crystal	space group	system	method	remark	result
oxygen-assisted abstraction Ir(CH2CHCH2)3* + O* → Ir(CH2CHCH2)2(CH2CCH2)* + OH* on Ir(111) precovered with 7.4 O per nm²	-	A = 1.61 nm²	harmonic transition-state theory on r2SCAN+rVV10//rev-vdW-DF2	the same calculation in rev-vdW-DF2 missed its lab check on clean surfaces' barriers; the barrier may be too low, as DFT didn't follow the whole path; may be too fast, as any rise to the separated fragments isn't counted	log10 of the forward rate constant in s⁻¹ at 200 °C, per site at unit coverages 9.0; log10 of the forward rate constant in s⁻¹ at 300 °C, per site at unit coverages 9.6; log10 of the forward rate constant in s⁻¹ at 400 °C, per site at unit coverages 10.0
a-SiO2 terminated by OH at an areal density of 4.1 nm⁻²	-	band of the Si-O stretch of OH bonded to Si (the lower in wavenumber of 2 such; one mode per cell) at the reacting site before the step O-H* + O-Ru(EtCp)* → (O)2Ru* + EtCpH (earlier: Ru(EtCp)(dmpd) binds at O-H and loses dmpd as Hdmpd; dmpd = 2,4-dimethylpentadienyl), simulation cell of 1.5 nm²	DFT (PBEsol)	not checked against measurements; one small patch, and a learned potential made the glass	infrared intensity I⊥ (per cell, field perpendicular to the surface plane) 19 km/mol
AlHBr2* on Al-terminated D0₂₃ (tI16) ZrAl3(110)	-	-	RPBE//rev-vdW-DF2	the same calculation in rev-vdW-DF2 missed its lab check on binding energies	harmonic ΔG_ads at 200 °C, 10 Pa -0.30 eV; harmonic ΔG_ads at 300 °C, 10 Pa -0.04 eV; harmonic ΔG_ads at 400 °C, 10 Pa 0.23 eV
an O vacancy with added S near the interface of amorphous HfO2 on amorphous InGaZnO4	-	0.0 Å into the amorphous HfO2 from interface 1	HISS	one site in one model; includes a wider rearrangement of the stack; a lower structure may be missing; the defect moves or rebonds away from this site; not checked against measurements	passivation energy referenced to crystalline orthorhombic S8, negative when exothermic, with EF at mid-gap of amorphous InGaZnO4 -3.89 eV; H2S passivation energy with H2 as by-product, negative when exothermic, Fermi level mid-gap in amorphous InGaZnO4 -3.40 eV
beta-silicon nitride	#176	substitutional vanadium impurity at the silicon site, charge -2, spin 3/2, about Cs symmetry, nucleus: V with 4 N at 1.98 to 2.00 Å, part of the defect and with the most spin	HSE06 hybrid DFT	-	N↑ − N↓ in the atom's Voronoi cell 2.498 electrons; site-projected net spin of s character (PAW sphere) 0.016 electrons; p-projected spin magnetization within the atom's PAW sphere 0.032 electrons; d-projected spin magnetization within the atom's PAW sphere 2.379 electrons
a 3-atom Sb cluster on monolayer 1T-PtSe2	-	lowest form found, unreacted with the surface	rev-vdW-DF2	the same calculation in r2SCAN+rVV10 missed its lab check; the intact adatom is only metastable	Eb = [n E_adatom/slab − E_cluster/slab − (n − 1) E_slab]/n 1.42 eV; ΔE for detaching one adatom to infinite separation on the surface 2.04 eV
O vacancy in amorphous In–Ga–O with a cation ratio In:Ga of 1:2	-	structure 4, 180 atoms per cell, EF = EC, μ = ½E(O2)	HSE06 hybrid DFT	a learned potential made the glass; not checked against measurements	lowest defect formation energy over all sites, charge state +2 2.18 eV
ZrB2	P6/mmm	Pt migration by the vacancy mechanism, on Zr's site, paired with a vacancy of Zr, rich limits set by the pure elements or spontaneous vacancies, ignoring other compounds	r2SCAN meta-GGA	this method missed its lab check; may not be converged with the cell's size; an upper bound; diffusion in real samples may be far faster	Zr-rich activation energy for diffusion via equilibrium vacancies 9.22 eV; B-rich activation energy for diffusion via equilibrium vacancies 6.02 eV
gaseous Mn(CO)4	-	name: tetracarbonylmanganese	G0W0@ωB97X-D3(BJ)//ωB97X-D3(BJ)	not checked against measurements; a ground state's spin is unsure	IE of occupied level 13, numbered from the top with degenerate levels merged 19.4 eV; IE of occupied level 14, numbered from the top with degenerate levels merged 34.8 eV
amorphous multicomponent oxide with In, Ga and Zn cations in a mole ratio of 3:2:1	-	O atom (bonded to 1 In, 1 Ga and 1 Zn; 3.23 Å from the defect) at an O vacancy (charge 0; the missing O was bonded to 2 In and 2 Ga; nearest metals Ga at 1.7 Å, Ga at 1.8 Å, In at 2.0 Å, In at 2.4 Å and In at 3.5 Å)	LAK on r2SCAN geometries	such values missed their lab check; a learned potential made the glass; includes a lasting rearrangement of the glass	electric quadrupole coupling constant C_Q of the O-17 nucleus 4.41 MHz
(V_O + F) near the interface of amorphous SiO2 with overlying monoclinic HfO2(001)	-	z = 2.0 Å into amorphous SiO2, with z = 0 at interface 1	r2SCAN meta-GGA	one site in one model; shallow levels aren't counted	q_stable at EF = E_VBM of monoclinic HfO2 1 e; thermodynamically stable charge q with EF at EC of monoclinic HfO2 -1 e
a-In-Zn-O (cation ratio In:Zn = 2:1)	-	O atom (bonded to 3 In and 1 Zn; 3.86 Å from the defect) at interstitial H (charge +1; as a hydroxyl; nearest metals Zn at 2.3 Å, In at 2.6 Å, In at 2.7 Å, In at 2.7 Å and In at 2.8 Å)	HSE06 on r2SCAN geometries	such values missed their lab check; a learned potential made the glass; the structure isn't a minimum in HSE06; the sign means little, as η is near 1	electric quadrupole coupling constant C_Q of the O-17 nucleus -1.25 MHz
amorphous In-Ga-Zn oxide (In:Ga:Zn = 2:1:1)	-	O atom (bonded to 2 In and 1 Ga; to 1 In and 1 Ga without the defect; 3.42 Å from the defect) at an O vacancy (charge 0; the missing O was bonded to 1 In and 2 Ga; nearest metals In at 1.6 Å, Ga at 1.7 Å, Ga at 2.2 Å, Zn at 3.4 Å and Zn at 3.5 Å)	LAK on r2SCAN geometries	such values missed their lab check; a learned potential made the glass	electric quadrupole coupling constant C_Q of the O-17 nucleus 3.41 MHz
bare (100) face of Si with tilted dimers in p(2×2) periodicity	-	one impact of a neutral 25 eV F atom, 0 K slab, normal-incidence trajectory whose line lies 1.79 Å from one Si at the top and 0.84 Å from another Si 1.4 Å under the top	PBEsol on r2SCAN geometries	not checked against measurements; not converged with the k-mesh; one trajectory, not a mean	long-term energy change, relaxed F-bearing slab and sputtered species at rest, relative to the intact slab plus the free F projectile -2.38 eV
sulfur impurity at the (10-13)[1-210] symmetric tilt boundary in hexagonal close-packed ruthenium	-	area per solute atom of 0.67 nm²	DFT (PBEsol)	the same calculation in r2SCAN missed its lab check	segregation energy at the preferred site with respect to the substitutional position in bulk Ru (negative = exothermic) -1.35 eV
grain boundary diffusion of Br along the Σ5 (310)[001] symmetric tilt grain boundary in fcc Rh	-	-	RPBE	the same calculation in r2SCAN missed its lab check	migration barrier of the Br_Rh–V_Rh complex in the [001] direction 1.47 eV; migration barrier of the Br_Rh–V_Rh complex in the [1-30] direction 1.48 eV; barrier to bromine migration by an interstitial or interstitialcy mechanism along [001] 0.91 eV; barrier to bromine migration by an interstitial or interstitialcy mechanism along [1-30] 0.84 eV
Ge(OH)3-GeH3 + H2O + H3O⁺ in water, Ge-Ge bond cleavage by acid hydrolysis (cluster model of germanium)	-	with 3 extra explicit water molecules and 1 M etchant, via an associative route	LC-ωPBE-D3(BJ)/SMD//B3LYP-D4	this method missed its lab check; probably too high, as the hydronium must stay beside the bond; ωB97M-V's barriers for Ge and SiGe are far above those from measured etch rates	largest free energy barrier at 25 °C measured from the reactants or any preceding minimum 222.9 kJ mol⁻¹; log10 of the Eyring rate constant per bond (s⁻¹) at 25 °C and 1 M etchant -26.3
monoclinic InGaZnO4 (IGZO)	#10	substitutional tungsten impurity at the indium site, Ga and Zn ordered in rows, charge +2, spin 1/2, on the In site with 6 O at a mean 2.19 Å, about Ci symmetry, nucleus: In with 6 O at 2.13 to 2.29 Å, 3.35 Å from the atom with the most spin, mean of 2 alike	r2SCAN on HSE06 geometries	sensitive to the k-mesh	quadrupolar coupling constant CQ of ¹¹⁵In 156 MHz; N↑ − N↓ in the atom's Voronoi cell 0.018 electrons
Ge substituted at the W position in non-crystalline WN	-	mean value over the sites sampled	RPBE on r2SCAN geometries	not checked against measurements; a learned potential made the glass; some hops don't start from their lowest state; only 1 site gave a value; sites were chosen for an easy hop of the host's atom	energy gained on bringing a W vacancy from far away to a neighbouring site -0.38 eV
monoclinic WO3 (tungsten trioxide)	#14	substitutional rhenium impurity at the tungsten site	DD-RSH-CAM	not converged with the cell's size; a lower state may be missing	PL band width W(300 K) for hole capture by the 0 state 0.77 eV
a-HfO2 with each replaced O exchanged for 2 Cl, 0.8 per nm², starting from the bare surface	-	recoil ejection of HfCl from the surface, 20.46 eV recoil along the outward surface normal applied to HfCl as a unit, bridging ligands included, 5 Hf-O and 1 Cl-Hf surface bonds, Hf 1.50 Å beneath the topmost atom, 1.19 nm² supercell, T = 0 K, single MD trajectory, fragment taken as the kicked atoms with any ligands carried along, less any that detached	r2SCAN molecular dynamics	a learned potential made the glass	magnetic moment within the departing fragment's atomic spheres at 13.7 fs 0.00 μB; magnetic moment within the departing fragment's atomic spheres at 25.08 fs 0.00 μB; magnetic moment within the departing fragment's atomic spheres at 39.47 fs 0.00 μB; magnetic moment within the departing fragment's atomic spheres at 53.89 fs 0.00 μB; magnetic moment within the departing fragment's atomic spheres at 69.73 fs 0.00 μB; magnetic moment within the departing fragment's atomic spheres at 89.2 fs 0.00 μB
H at the Σ5 (310)[001] symmetric tilt grain boundary in fcc Au	-	substituting for Au 1.3 Å from the boundary plane, one solute atom per 0.54 nm²	r2SCAN meta-GGA	this method missed its lab check; the solute relaxes over 1 Å off that site	impurity segregation energy, bulk Au interstitial site as zero (negative = exothermic segregation) -0.34 eV
monoclinic ZrO2	P21/c	Pd on Zr's site, charge +1, spin 1/2, about C1 symmetry, nucleus: Zr with 7 O at 2.04 to 2.30 Å, 4.78 Å from the atom with the most spin	HSE06 hybrid DFT	hardly checked against measurements for such a metal; a lower, rearranged state exists; the isotropic part is numerically unsure by about 3 MHz; the isotropic part lacks core polarization	⁹¹Zr Fermi contact term A_iso -0.56 MHz
cubic IrAl	#221	antimony diffusion via vacancies, substituting for Al, as a complex with a vacant Al site	RPBE on r2SCAN geometries	not checked against measurements; an upper bound; activation energies built on it missed their lab check	migration barrier in all three dimensions 1.90 eV; E_saddle,max (solute hops) − E_min (solute–vacancy pair) 1.55 eV